First-principles data

Ge2Si3 (space group C2/m), In substituting for Ge (next to 1 Ge and 3 Si), 1 in 12
functional: DFT-r2SCAN
unit-cell parameter a: 13.06 Å
unit-cell parameter b: 3.921 Å
c-axis length: 9.599 Å
mean dopant–neighbour distance over the 4 closest atoms: 2.549 Å
per-atom volume change ΔV/V0: 1.530 %

TaTiRu₂ (space group P4/mmm)
functional: DFT-PBEsol
unit-cell parameter a: 3.073 Å
c-axis length: 6.248 Å
crystal density: 12.13 g/cm³
mean NN distance: 2.660 Å
shortest interatomic contact: 2.643 Å